When trigonal ZnHg2Pb3S6 in P3m1 is calculated with LDA, the direction-averaged hole mass m_h (harmonic mean) is 0.275 m0. When orthorhombic ordered Rb0.5Li0.5F in Cmcm is calculated with PBEsol (remark: doubtful), the direction-averaged hole mass m_h (harmonic mean) is 3.333 m0. When monoclinic ordered Cd2PbSe1.5S0.5Te in C2 is calculated with PBEsol, the direction-averaged hole mass m_h (harmonic mean) is 0.747 m0. We ran r2SCAN on rhombohedral Li2CsSb in R-3m and found that its direction-averaged hole mass m_h (harmonic mean) is 0.357 m0.